First-principles data

When the Si_Ge defect (site 1 of 8) in Y4FeGe8 (yttrium iron germanide) in Pmm2 (substitution level 1/16) is calculated with r2SCAN+rVV10 (remark: doubtful: it includes the strain energy of another functional's geometry), the substitution energy is 0.33 eV.
When the W_Pt defect in L12 Ni3Pt (substitution level 1/8) is calculated with SCAN+rVV10 (remark: doubtful: it includes the strain energy of another functional's geometry), the substitution energy is 1.01 eV.
When the Sn_Ga defect in CuCd2GaS4 (copper cadmium gallium sulfide) in Cm (substitution level 1/4) is calculated with LDA (remark: doubtful: it includes the strain energy of another functional's geometry), the substitution energy is 1.35 eV.
When the Li_Mn defect in Mn-Fe-Co-Ni compound MnFeCo3Ni3 in Pmmm (substitution level 1/4) is calculated with PBEsol, the substitution energy is 0.65 eV.
When the Sn_As defect in Al2AsIn2P3 in Fmm2 (substitution level 1/4) is calculated with MACE-MPA-0 (machine-learned potential), the substitution energy is 1.48 eV.
When the Cr_Pt defect in CuPtF6 (copper platinum fluoride) in P-1 (substitution level 1/6) is calculated with r2SCAN+rVV10, the substitution energy is -5.95 eV.
We ran SevenNet-l3i5+D3(BJ) (machine-learned potential) on the Cl_O defect (3-fold site) in La2PbSnO6 (lanthanum lead tin oxide) in R3 (substitution level 1/24) and found that its substitution energy is 1.67 eV.
We ran PET-OMAD-S+D3(BJ) (machine-learned potential) on the Ga_Ge defect in stannite-type Cu2GeS4Zn (substitution level 1/5) and found that its substitution energy is -0.78 eV.